Computed values

BiSc₂P in No. 166 by r2SCAN => 3d-projected electron count per Sc site in the occupied bands 1.8, scandium 3d band centre (filled states only, Fermi level at zero) -2.42 eV, 6s-projected electron count per Bi site in the occupied bands 1.7, bismuth 6s band centre (filled states only, Fermi level at zero) -10.87 eV, 6p-projected electron count per Bi site in the occupied bands 3.9, bismuth 6p band centre (filled states only, Fermi level at zero) -2.35 eV
Nd2SnS5 in Pbam by r2SCAN => 5d-projected electron count per Nd site in the occupied bands 1.8, 5s-projected electron count per Sn site in the occupied bands 1.2, centroid of the occupied Sn 5s PDOS (E_VBM = 0) -8.19 eV, 5p-projected electron count per Sn site in the occupied bands 1.9, 3p-projected electron count per S site in the occupied bands 4.7, centroid of the occupied S 3p PDOS (E_VBM = 0) -2.61 eV
RhAsSe in No. 198 by r2SCAN => 4p-projected electron count per Se site in the occupied bands 4.2, centroid of the occupied Se 4p PDOS (E_VBM = 0) -3.75 eV
Sn₃Se₂S₂ in No. 12 by r2SCAN+rVV10 => 5s-projected electron count per Sn site in the occupied bands 1.6, centroid of the occupied Sn 5s PDOS (E_VBM = 0) -5.97 eV, 5p-projected electron count per Sn site in the occupied bands 1.8, 4p-projected electron count per Se site in the occupied bands 4.5, centroid of the occupied Se 4p PDOS (E_VBM = 0) -2.51 eV, 3p-projected electron count per S site in the occupied bands 4.6
neodymium sulfide iodide (NdSI) in No. 166 by r2SCAN+rVV10 => 5d-projected electron count per Nd site in the occupied bands 1.8, 3p-projected electron count per S site in the occupied bands 4.7, centroid of the occupied S 3p PDOS (E_VBM = 0) -1.93 eV, 5p-projected electron count per I site in the occupied bands 5.3, centroid of the occupied I 5p PDOS (E_VBM = 0) -1.59 eV
Cu₃HfSc₂ in No. 65 by r2SCAN => 3d-projected electron count per Sc site in the occupied bands 1.9, scandium 3d band centre (filled states only, Fermi level at zero) -2.00 eV, 5d-projected electron count per Hf site in the occupied bands 3.3, hafnium 5d band centre (filled states only, Fermi level at zero) -2.39 eV, 3d-projected electron count per Cu site in the occupied bands 9.6, copper 3d band centre (filled states only, Fermi level at zero) -3.52 eV
C15 ZrFe2 in Fd-3m by r2SCAN => 4d-projected electron count per Zr site in the occupied bands 3.2, zirconium 4d band centre (filled states only, Fermi level at zero) -2.34 eV, 3d-projected electron count per Fe site in the occupied bands 6.7, iron 3d band centre (filled states only, Fermi level at zero) -2.57 eV
Sr2CuZn2 in C2/m by r2SCAN => 3d-projected electron count per Cu site in the occupied bands 9.9, copper 3d band centre (filled states only, Fermi level at zero) -2.96 eV, 3d-projected electron count per Zn site in the occupied bands 10, zinc 3d band centre (filled states only, Fermi level at zero) -7.39 eV
Co3RhIr12 in P4/mmm by r2SCAN => 3d-projected electron count per Co site in the occupied bands 7.6, cobalt 3d band centre (filled states only, Fermi level at zero) -2.88 eV, 4d-projected electron count per Rh site in the occupied bands 8.1, rhodium 4d band centre (filled states only, Fermi level at zero) -3.71 eV, 5d-projected electron count per Ir site in the occupied bands 7.9, iridium 5d band centre (filled states only, Fermi level at zero) -3.71 eV
aluminium oxide (Al₂O₃) in No. 15 by r2SCAN => 3p-projected electron count per Al site in the occupied bands 0.7, centroid of the occupied Al 3p PDOS (E_VBM = 0) -3.99 eV, 2p-projected electron count per O site in the occupied bands 5.2, centroid of the occupied O 2p PDOS (E_VBM = 0) -2.90 eV
Ni₄DySi in No. 65 by r2SCAN => 5d-projected electron count per Dy site in the occupied bands 2.3, dysprosium 5d band centre (filled states only, Fermi level at zero) -2.98 eV, 3d-projected electron count per Ni site in the occupied bands 8.9, nickel 3d band centre (filled states only, Fermi level at zero) -2.07 eV, 3p-projected electron count per Si site in the occupied bands 3.1, silicon 3p band centre (filled states only, Fermi level at zero) -4.42 eV
GdKFr₂I₆ in No. 225 by r2SCAN+rVV10 => 3p-projected electron count per K site in the occupied bands 6.0, centroid of the occupied K 3p PDOS (E_VBM = 0) -12.55 eV, 5d-projected electron count per Gd site in the occupied bands 1.8, 4f-projected electron count per Gd site in the occupied bands 7.1, centroid of the occupied Gd 4f PDOS (E_VBM = 0) -4.27 eV, 5p-projected electron count per I site in the occupied bands 5.5
TiTl₃Sb₃S₈ in No. 166 by r2SCAN+rVV10 => 6s-projected electron count per Tl site in the occupied bands 1.9, centroid of the occupied Tl 6s PDOS (E_VBM = 0) -4.84 eV, 6p-projected electron count per Tl site in the occupied bands 1.0, 3d-projected electron count per Ti site in the occupied bands 2.6, centroid of the occupied Ti 3d PDOS (E_VBM = 0) -2.67 eV, 5s-projected electron count per Sb site in the occupied bands 1.9
Na2SrBr4 in Imma by r2SCAN+rVV10 => 4p-projected electron count per Br site in the occupied bands 5.8, centroid of the occupied Br 4p PDOS (E_VBM = 0) -0.90 eV
Li2PtTeO6 in Pnn2 by r2SCAN => 5d-projected electron count per Pt site in the occupied bands 7.6, centroid of the occupied Pt 5d PDOS (E_VBM = 0) -3.66 eV, 5s-projected electron count per Te site in the occupied bands 0.8, centroid of the occupied Te 5s PDOS (E_VBM = 0) -10.31 eV, 5p-projected electron count per Te site in the occupied bands 1.3, centroid of the occupied Te 5p PDOS (E_VBM = 0) -6.25 eV
Ga₄Au₂Ba₃ in No. 12 by r2SCAN => 5p-projected electron count per Ba site in the occupied bands 6.0, barium 5p band centre (filled states only, Fermi level at zero) -13.84 eV, 5d-projected electron count per Au site in the occupied bands 9.7, gold 5d band centre (filled states only, Fermi level at zero) -4.70 eV, 4s-projected electron count per Ga site in the occupied bands 1.4, gallium 4s band centre (filled states only, Fermi level at zero) -6.16 eV
C₂H₁₂FN₆O₃P in No. 8 by r2SCAN+rVV10 => 2p-projected electron count per O site in the occupied bands 5.0, centroid of the occupied O 2p PDOS (E_VBM = 0) -2.44 eV, 2p-projected electron count per N site in the occupied bands 4.2, centroid of the occupied N 2p PDOS (E_VBM = 0) -4.92 eV, 2p-projected electron count per F site in the occupied bands 5.5, centroid of the occupied F 2p PDOS (E_VBM = 0) -5.15 eV
Sr8Bi5As in I-4 by r2SCAN+rVV10 => 4p-projected electron count per As site in the occupied bands 4.9, arsenic 4p band centre (filled states only, Fermi level at zero) -1.07 eV
Ga₃PtPdBa in No. 63 by r2SCAN => 5p-projected electron count per Ba site in the occupied bands 5.9, barium 5p band centre (filled states only, Fermi level at zero) -13.96 eV, 4d-projected electron count per Pd site in the occupied bands 9.3, palladium 4d band centre (filled states only, Fermi level at zero) -3.67 eV, 5d-projected electron count per Pt site in the occupied bands 9.0, platinum 5d band centre (filled states only, Fermi level at zero) -3.78 eV
Ag2Rh2TiS6 in C2/m by r2SCAN => 3p-projected electron count per S site in the occupied bands 4.6, centroid of the occupied S 3p PDOS (E_VBM = 0) -3.59 eV
In₃Ba₂Ge in No. 8 by r2SCAN => 5p-projected electron count per Ba site in the occupied bands 5.9, barium 5p band centre (filled states only, Fermi level at zero) -14.03 eV, 5s-projected electron count per In site in the occupied bands 1.3, indium 5s band centre (filled states only, Fermi level at zero) -5.38 eV, 5p-projected electron count per In site in the occupied bands 2.4, indium 5p band centre (filled states only, Fermi level at zero) -2.31 eV
Pt2AuBi4 in Fd-3m by r2SCAN+rVV10 => 6p-projected electron count per Bi site in the occupied bands 3.1, bismuth 6p band centre (filled states only, Fermi level at zero) -2.96 eV
Np₃URb₄S₈ in No. 166 by r2SCAN+rVV10 => 5f-projected electron count per Np site in the occupied bands 4.2, neptunium 5f band centre (filled states only, Fermi level at zero) -1.23 eV, 3p-projected electron count per S site in the occupied bands 4.8, sulfur 3p band centre (filled states only, Fermi level at zero) -3.86 eV
SnHfAs₂ in No. 187 by r2SCAN => 4p-projected electron count per As site in the occupied bands 3.8, arsenic 4p band centre (filled states only, Fermi level at zero) -3.11 eV
In₄Ni₂Mg in No. 166 by r2SCAN => 3d-projected electron count per Ni site in the occupied bands 9.0, nickel 3d band centre (filled states only, Fermi level at zero) -1.72 eV, 5s-projected electron count per In site in the occupied bands 1.2, indium 5s band centre (filled states only, Fermi level at zero) -5.53 eV, 5p-projected electron count per In site in the occupied bands 2.2, indium 5p band centre (filled states only, Fermi level at zero) -3.02 eV
Gd3Cu2Ge4 in C2/m by r2SCAN => 5d-projected electron count per Gd site in the occupied bands 2.2, gadolinium 5d band centre (filled states only, Fermi level at zero) -2.54 eV, 4f-projected electron count per Gd site in the occupied bands 7.0, gadolinium 4f band centre (filled states only, Fermi level at zero) -5.52 eV, 3d-projected electron count per Cu site in the occupied bands 9.7, copper 3d band centre (filled states only, Fermi level at zero) -3.61 eV
Eu3NpO7 in P-1 by r2SCAN => 5f-projected electron count per Np site in the occupied bands 3.6, neptunium 5f band centre (filled states only, Fermi level at zero) -3.21 eV, 2p-projected electron count per O site in the occupied bands 4.6, oxygen 2p band centre (filled states only, Fermi level at zero) -3.90 eV
C10H10AuN2S8 in P-1 by r2SCAN+rVV10 => 2p-projected electron count per C site in the occupied bands 2.7, centroid of the occupied C 2p PDOS (E_VBM = 0) -6.00 eV, 3p-projected electron count per S site in the occupied bands 4.0, centroid of the occupied S 3p PDOS (E_VBM = 0) -4.06 eV
Na4TiO4 in P-1 by r2SCAN => 3d-projected electron count per Ti site in the occupied bands 2.2, centroid of the occupied Ti 3d PDOS (E_VBM = 0) -1.77 eV, 2p-projected electron count per O site in the occupied bands 5.1, centroid of the occupied O 2p PDOS (E_VBM = 0) -1.08 eV
Al₂GaRh₃ in No. 123 by r2SCAN => 4d-projected electron count per Rh site in the occupied bands 8.5, rhodium 4d band centre (filled states only, Fermi level at zero) -3.55 eV, 4s-projected electron count per Ga site in the occupied bands 1.0, gallium 4s band centre (filled states only, Fermi level at zero) -8.53 eV, 4p-projected electron count per Ga site in the occupied bands 2.1, gallium 4p band centre (filled states only, Fermi level at zero) -5.06 eV
C₁₃H₉IN₂O₆ in No. 2 by r2SCAN+rVV10 => 2p-projected electron count per C site in the occupied bands 2.6, centroid of the occupied C 2p PDOS (E_VBM = 0) -5.14 eV, 1s-projected electron count per H site in the occupied bands 0.6, centroid of the occupied H 1s PDOS (E_VBM = 0) -6.38 eV, 2p-projected electron count per O site in the occupied bands 4.6, centroid of the occupied O 2p PDOS (E_VBM = 0) -3.32 eV
EuCaRb₂P₂ in No. 115 by r2SCAN+rVV10 => 4p-projected electron count per Rb site in the occupied bands 6.0, centroid of the occupied Rb 4p PDOS (E_VBM = 0) -13.33 eV, 5d-projected electron count per Eu site in the occupied bands 1.7, 4f-projected electron count per Eu site in the occupied bands 6.9, centroid of the occupied Eu 4f PDOS (E_VBM = 0) -0.03 eV, 3p-projected electron count per P site in the occupied bands 4.5